{"formula": "CsCl-type LiAg", "sg": "Pm-3m", "xc": "PET-OMAD-S (machine-learned potential)", "remark": "doubtful: the cell and its end members may not have kept one structure", "alloy formation energy referenced to the Im-3m phases of lithium and silver [meV/atom]": -200.1}
{"formula": "Ag3Li", "sg": "Fm-3m", "xc": "PBE", "remark": "doubtful: the cell and its end members may not have kept one structure", "alloy formation energy referenced to the Im-3m phases of lithium and silver [meV/atom]": -136.7}